Si–N bond cleavage in the silicon oxynitride cluster model Si(OSiH3)3-NHSiH3 by H2PO4⁻ in aqueous solution (3 extra explicit H2O, [etchant] = 1 M, associative pathway) was studied in LC-ωPBE-D3(BJ)/SMD//B3LYP-D4 (remark: this method missed its lab check), where its Gibbs energy of the product complex relative to the separated reactants (25 °C) equals -11.8 kJ/mol.
Be on In's site next to N on P's site in zinc-blende InP (F-43m) (charge +2, Cs symmetry, local vibrational mode: the 6th highest of 9 found about its light atoms, in a phonon gap) was studied in r2SCAN meta-GGA (remark: its lab check passed, but had no case like this), where its harmonic wavenumber equals 276 cm-1.
Within ωB97M-V//r2SCAN+rVV10, the ligand transfer F* + BF2Cl → Cl* + BF3, which hands Cl to a top Hf atom (originally bonded to 6 F) on HfF4(100) (simulation cell with a 1.52 nm² cross-section parallel to the surface) (remark: r2SCAN+rVV10 missed its lab check on barriers) is found to have an activation barrier (from the adsorbed state) of 0.15 eV, a transition-state energy (relative to the separated reactants) of -0.69 eV and a reverse barrier (from the adsorbed products) of 0.03 eV.
The (Hf_Ge + Hf_Ge) complex in hexagonal GeO2 (charge +1, spin 1/2, about C1 symmetry, nucleus: Hf with 4 O at 1.91 to 2.09 Å, part of the defect, 2.09 Å from the atom with the most spin) was studied in HSE06 hybrid DFT (remark: a lower, rearranged state exists), where its net spin on the atom (in its Voronoi cell) equals -0.005 electrons, its net s spin on the atom (in its PAW sphere) equals -0.001 electrons, its net p spin on the atom (in its PAW sphere) equals 0.001 electrons and its net d spin on the atom (in its PAW sphere) equals -0.010 electrons.
The reaction Si-Si + HCl → Si-Cl + H-Si of one molecule with one Si-Si bond in glassy SiO_x at x = 1.5 (Si44O66 structural model) (one scissile bond of 2.3 Å chosen for a low-energy transition state, 2 O and 2 Si around the attacked Si, 3 O and 1 Si around the leaving Si at 107°, 108° and 116° to the scissile bond) was studied in PBE0-D3(BJ) on r2SCAN+rVV10 geometries (remark: not checked against measurements; the glass is a bond-switching model), where its energy of the molecule beside the bond before it reacts (relative to the free gas and the empty glass) equals -0.39 eV.
Within HSE06 on r2SCAN geometries, an O atom (bonded to 1 Ga and 3 Zn; 3.14 Å from the defect) at interstitial H (charge -1; as a hydroxyl; nearest metals Ga at 2.4 Å, Zn at 2.5 Å, Zn at 2.5 Å, Ga at 2.8 Å and Ga at 3.0 Å) in non-crystalline Ga-Zn oxide of metal composition Ga:Zn = 1:1 (remark: such values missed their lab check; a learned potential made the glass; metals trap two of the electrons) is found to have a quadrupole coupling C_Q of ¹⁷O of 4.28 MHz.
A vacancy of C next to interstitial H in 4H-SiC (P63mc) (on the hexagonal site of C, net spin 0 μB at charge +3 and 1 μB at charge +2, in a metastable form at charge +3) was studied in HSE06 hybrid DFT (remark: one charge is never the lowest (negative U); such energies were too low in their lab check), where its vertical emission energy if radiative (electron capture at charge +3) equals 1.53 eV, its vertical photoionization energy (electron release from charge +2) equals 2.92 eV, its vertical emission energy if radiative (hole capture at charge +2) equals 0.22 eV and its vertical photoionization energy (hole release from charge +3) equals 1.61 eV.
Si3H8* dissociation to SiH3SiH2SiH2* + H* on the (10-12) face of Si-terminated TaSi2 carrying 3.9 N(CH3)2 per nm² (1.53 nm² of surface per periodic cell) was studied in RPBE//rev-vdW-DF2 (remark: the surface itself rearranges; the layer rearranges into a higher form than its reference, and a lower one may exist; an adsorbed state may be short-lived), where its reverse activation barrier from the separately adsorbed products equals 1.15 eV.
Within HSE06 on r2SCAN+rVV10 geometries, baddeleyite-type (P21/c) ZrO2 with Ca substituting 3.12% of the cations, dopant-compensating vacancies on 1.56% of the O sites and additional uncompensated vacancies on 3.12% of the O sites (0 GPa, Zr31CaO61 quasirandom supercell, single configuration) (remark: not checked against measurements; a structure wasn't relaxed in its final electronic state) is found to have a theoretical band gap (counting any defect levels) of 1.14 eV.
Within PBEsol on HSE06 geometries, Rh_Zn in ZnO (charge +1, spin 1, about C3v symmetry, nucleus: Rh with 5 O at 2.04 to 2.08 Å, part of the defect and with the most spin) is found to have a net spin on the atom (in its Voronoi cell) of 1.284 electrons.
An O atom (in C4H10AlO3; bonded to H and O; donating an H bond to O) of the adsorbed product of the step O-AlEt2* + O3 → O-AlEt(CH2CH2-OOOH)* (earlier: AlEt3 monomer binds at O-H and loses Et as C2H6) on OH-terminated α-cristobalite SiO2(101) bearing 4.9 single Si–OH groups per square nanometer (surface coverage 0.61 nm⁻²) was studied in r2SCAN on r2SCAN+rVV10 geometries (remark: the product may have lower forms), where its Bader charge of O (ground state) equals -0.65 e.
gaseous InMe2(nPr) (name: dimethyl(propyl)indium) was studied in G0W0@ωB97X-D3(BJ)//ωB97X-D3(BJ) (remark: not checked against measurements), where its binding energy of occupied level 14 (counted from the highest, with levels of like energy grouped) equals 23.7 eV and its binding energy of occupied level 15 (counted from the highest, with levels of like energy grouped) equals 24.7 eV.
Rh on In's site in bixbyite In2O3 (Ia-3) (charge +2, spin 1, on the In site with 6 O at a mean 2.18 Å, about Ci symmetry, nucleus: In with 6 O at 2.10 to 2.39 Å, 3.37 Å from the atom with the most spin, mean of 2 alike) was studied in PBEsol on HSE06 geometries, where its quadrupole coupling eQVzz/h of ¹¹⁵In equals -153 MHz and its net spin on the atom (in its Voronoi cell) equals 0.010 electrons.
Within rev-vdW-DF2, the reaction CH3C(CH)CH2* → CH3C(CH)CH* + H* on Al/Cu-terminated θ-CuAl2(101) (remark: the surface itself rearranges) is found to have a C-H distance in the transition state (breaking bond) of 1.78 Å, a magnitude of the transition state's imaginary frequency (rigid slab) of 819 cm-1, a net Bader charge on the adsorbate in the transition state of -1.83 e and a zero-point correction to the forward barrier of -0.19 eV.
Within optB88-vdW//rev-vdW-DF2, Al(N(CH3)2)2(acac) adsorbed on Al-terminated Ni2Al3(10-11) (acac: acetylacetonate) (remark: the same calculation in rev-vdW-DF2 missed its lab check on binding energies) is found to have a harmonic free energy of adsorption at 10 Pa (200 °C) of -1.98 eV, a harmonic free energy of adsorption at 10 Pa (300 °C) of -1.62 eV and a harmonic free energy of adsorption at 10 Pa (400 °C) of -1.26 eV.
a (100)-oriented anatase TiO2/SiO2 superlattice (3 and 1 cation planes in turn, stress-free, space group Pmma, the ideal anatase cell's axes) was studied in DFT (PBEsol) (remark: the same calculation in PBEsol on the r2SCAN+rVV10 structure missed its lab check), where its optical permittivity along a equals 5.93, its optical permittivity along b equals 6.12 and its optical permittivity along c equals 5.63.